Simulation summary

formula & case & method & remark & Peierls energy barrier for one-step translation of the whole domain wall [mJ/m²] \\
\hline
R3c LiTaO₃ with a 180° domain wall on (11-20) & Y-wall, -1% biaxial strain in the plane normal to the polar axis & HSE06 on r²SCAN+rVV10 geometries & not checked against measurements & 24.4 \\